DFT results

DFT (r2SCAN) predicts that Ti2CoNiPt2Zn2 [P-4m2, no. 115] has a plasma frequency of 3.65 eV, a rms Fermi velocity of 3.78 ×10⁵ m/s, a resistivity times mean free path of 14.4 ×10⁻¹⁶ Ω m², a lowest plasma frequency of 3.64 eV, a highest plasma frequency of 3.67 eV and a resistivity times mean free path along best axis of 14.3 ×10⁻¹⁶ Ω m². r2SCAN+rVV10 predicts that GeTe [R-3m, no. 166] has a plasma frequency of 0.90 eV, a rms Fermi velocity of 3.85 ×10⁵ m/s, a resistivity times mean free path of 248 ×10⁻¹⁶ Ω m², a lowest plasma frequency of 0.72 eV, a highest plasma frequency of 0.97 eV and a resistivity times mean free path along best axis of 223 ×10⁻¹⁶ Ω m². DFT (r2SCAN) gives Mo2Pd3Pt intermetallic [Pmm2, no. 25] a plasma frequency of 5.39 eV, a rms Fermi velocity of 4.97 ×10⁵ m/s, a resistivity times mean free path of 9.17 ×10⁻¹⁶ Ω m², a lowest plasma frequency of 4.07 eV, a highest plasma frequency of 6.79 eV and a resistivity times mean free path along best axis of 6.09 ×10⁻¹⁶ Ω m². DFT (r2SCAN) predicts that scandium gallium silicide (Sc3Ga3Si) [Imm2, no. 44] has a plasma frequency of 3.28 eV, a rms Fermi velocity of 3.79 ×10⁵ m/s, a resistivity times mean free path of 18.5 ×10⁻¹⁶ Ω m², a lowest plasma frequency of 2.94 eV, a highest plasma frequency of 3.76 eV and a resistivity times mean free path along best axis of 14.3 ×10⁻¹⁶ Ω m². DFT (r2SCAN) predicts that calcium gallium germanide (Ca3Ga2Ge4) [C2/m, no. 12] has a plasma frequency of 1.47 eV, a rms Fermi velocity of 4.76 ×10⁵ m/s, a resistivity times mean free path of 121 ×10⁻¹⁶ Ω m², a lowest plasma frequency of 0.62 eV, a highest plasma frequency of 2.09 eV and a resistivity times mean free path along best axis of 67.7 ×10⁻¹⁶ Ω m². DFT (r2SCAN) predicts that PdPt4Zn [P-1] has a plasma frequency of 3.65 eV, a rms Fermi velocity of 2.72 ×10⁵ m/s, a resistivity times mean free path of 11.5 ×10⁻¹⁶ Ω m², a lowest plasma frequency of 3.23 eV, a highest plasma frequency of 3.98 eV and a resistivity times mean free path along best axis of 10.1 ×10⁻¹⁶ Ω m². DFT (r2SCAN) predicts that Pd2Pt5Ga intermetallic [Pbam, no. 55] has a plasma frequency of 3.57 eV, a rms Fermi velocity of 2.65 ×10⁵ m/s, a resistivity times mean free path of 12.5 ×10⁻¹⁶ Ω m², a lowest plasma frequency of 2.87 eV, a highest plasma frequency of 4.10 eV and a resistivity times mean free path along best axis of 10.5 ×10⁻¹⁶ Ω m². DFT (r2SCAN) gives lanthanum palladium tin phosphide (LaPd2SnP) [P4/nmm, no. 129] a plasma frequency of 3.81 eV, a rms Fermi velocity of 5.51 ×10⁵ m/s, a resistivity times mean free path of 19.6 ×10⁻¹⁶ Ω m², a lowest plasma frequency of 3.32 eV, a highest plasma frequency of 4.04 eV and a resistivity times mean free path along best axis of 17.7 ×10⁻¹⁶ Ω m². DFT (r2SCAN) gives iron aluminum boride (Fe3Al2B2) [P2/m, no. 10] a plasma frequency of 1.79 eV, a rms Fermi velocity of 1.80 ×10⁵ m/s, a resistivity times mean free path of 29.8 ×10⁻¹⁶ Ω m², a lowest plasma frequency of 1.27 eV, a highest plasma frequency of 2.09 eV and a resistivity times mean free path along best axis of 22.6 ×10⁻¹⁶ Ω m². DFT (r2SCAN) predicts that hafnium silver nitride (Hf2AgN) [Cmcm, no. 63] has a plasma frequency of 3.20 eV, a rms Fermi velocity of 4.52 ×10⁵ m/s, a resistivity times mean free path of 23.3 ×10⁻¹⁶ Ω m², a lowest plasma frequency of 2.37 eV, a highest plasma frequency of 3.64 eV and a resistivity times mean free path along best axis of 18.9 ×10⁻¹⁶ Ω m². DFT (r2SCAN) gives D022 Pd3In a plasma frequency of 5.89 eV, a rms Fermi velocity of 7.90 ×10⁵ m/s, a resistivity times mean free path of 11.4 ×10⁻¹⁶ Ω m², a lowest plasma frequency of 5.55 eV, a highest plasma frequency of 6.52 eV and a resistivity times mean free path along best axis of 9.20 ×10⁻¹⁶ Ω m². DFT (r2SCAN) gives HfPdAu intermetallic [Cmmm, no. 65] a plasma frequency of 4.05 eV, a rms Fermi velocity of 6.79 ×10⁵ m/s, a resistivity times mean free path of 21.2 ×10⁻¹⁶ Ω m², a lowest plasma frequency of 3.56 eV, a highest plasma frequency of 4.51 eV and a resistivity times mean free path along best axis of 17.7 ×10⁻¹⁶ Ω m². DFT (r2SCAN) predicts that AgGa5Al6 intermetallic [C2/m, no. 12] has a plasma frequency of 8.99 eV, a rms Fermi velocity of 12.2 ×10⁵ m/s, a resistivity times mean free path of 7.87 ×10⁻¹⁶ Ω m², a lowest plasma frequency of 8.74 eV, a highest plasma frequency of 9.35 eV and a resistivity times mean free path along best axis of 7.26 ×10⁻¹⁶ Ω m². DFT (r2SCAN) predicts that NiRhPt2 intermetallic [Cmmm, no. 65] has a plasma frequency of 7.28 eV, a rms Fermi velocity of 5.61 ×10⁵ m/s, a resistivity times mean free path of 5.67 ×10⁻¹⁶ Ω m², a lowest plasma frequency of 6.67 eV, a highest plasma frequency of 7.93 eV and a resistivity times mean free path along best axis of 4.92 ×10⁻¹⁶ Ω m². DFT (r2SCAN) predicts that BaPtZn intermetallic [P63/mmc, no. 194] has a plasma frequency of 4.06 eV, a rms Fermi velocity of 6.90 ×10⁵ m/s, a resistivity times mean free path of 21.8 ×10⁻¹⁶ Ω m², a lowest plasma frequency of 3.40 eV, a highest plasma frequency of 4.36 eV and a resistivity times mean free path along best axis of 19.5 ×10⁻¹⁶ Ω m². DFT (r2SCAN) predicts that Zr5ZnAl4 intermetallic [P4/mmm, no. 123] has a plasma frequency of 4.50 eV, a rms Fermi velocity of 4.45 ×10⁵ m/s, a resistivity times mean free path of 11.5 ×10⁻¹⁶ Ω m², a lowest plasma frequency of 3.04 eV, a highest plasma frequency of 5.08 eV and a resistivity times mean free path along best axis of 9.06 ×10⁻¹⁶ Ω m². DFT (r2SCAN) predicts that LaAgAl intermetallic [C2/m, no. 12] has a plasma frequency of 3.27 eV, a rms Fermi velocity of 3.89 ×10⁵ m/s, a resistivity times mean free path of 19.3 ×10⁻¹⁶ Ω m², a lowest plasma frequency of 2.56 eV, a highest plasma frequency of 3.70 eV and a resistivity times mean free path along best axis of 14.8 ×10⁻¹⁶ Ω m². DFT (r2SCAN) predicts that V5Fe6Ni intermetallic [Immm, no. 71] has a plasma frequency of 3.11 eV, a rms Fermi velocity of 2.27 ×10⁵ m/s, a resistivity times mean free path of 13.4 ×10⁻¹⁶ Ω m², a lowest plasma frequency of 2.76 eV, a highest plasma frequency of 3.42 eV and a resistivity times mean free path along best axis of 10.7 ×10⁻¹⁶ Ω m². DFT (r2SCAN) predicts that ScMg2Ni intermetallic [I4/mmm, no. 139] has a plasma frequency of 4.79 eV, a rms Fermi velocity of 5.17 ×10⁵ m/s, a resistivity times mean free path of 11.5 ×10⁻¹⁶ Ω m², a lowest plasma frequency of 4.20 eV, a highest plasma frequency of 5.06 eV and a resistivity times mean free path along best axis of 10.7 ×10⁻¹⁶ Ω m². DFT (r2SCAN) predicts that yttrium platinum sulfide (Y5PtS4) [I4/mmm, no. 139] has a plasma frequency of 4.16 eV, a rms Fermi velocity of 5.38 ×10⁵ m/s, a resistivity times mean free path of 17.1 ×10⁻¹⁶ Ω m², a lowest plasma frequency of 3.29 eV, a highest plasma frequency of 4.53 eV and a resistivity times mean free path along best axis of 15.1 ×10⁻¹⁶ Ω m². DFT (r2SCAN) predicts that LaFeGe3 [I4mm] has a plasma frequency of 3.32 eV, a rms Fermi velocity of 5.01 ×10⁵ m/s, a resistivity times mean free path of 24.2 ×10⁻¹⁶ Ω m², a lowest plasma frequency of 3.31 eV, a highest plasma frequency of 3.32 eV and a resistivity times mean free path along best axis of 23.2 ×10⁻¹⁶ Ω m². r2SCAN+rVV10 gives La3MgN [Pmmm] a plasma frequency of 3.64 eV, a rms Fermi velocity of 3.82 ×10⁵ m/s, a resistivity times mean free path of 15.1 ×10⁻¹⁶ Ω m², a lowest plasma frequency of 3.25 eV, a highest plasma frequency of 4.28 eV and a resistivity times mean free path along best axis of 11.6 ×10⁻¹⁶ Ω m². DFT (r2SCAN) gives CaAg2 [Cmcm] a plasma frequency of 5.29 eV, a rms Fermi velocity of 7.57 ×10⁵ m/s, a resistivity times mean free path of 14.4 ×10⁻¹⁶ Ω m², a lowest plasma frequency of 4.64 eV, a highest plasma frequency of 5.91 eV and a resistivity times mean free path along best axis of 12.3 ×10⁻¹⁶ Ω m². DFT (r2SCAN) predicts that HfZrCo intermetallic [Fddd, no. 70] has a plasma frequency of 2.22 eV, a rms Fermi velocity of 1.87 ×10⁵ m/s, a resistivity times mean free path of 20.5 ×10⁻¹⁶ Ω m², a lowest plasma frequency of 2.04 eV, a highest plasma frequency of 2.49 eV and a resistivity times mean free path along best axis of 17.1 ×10⁻¹⁶ Ω m².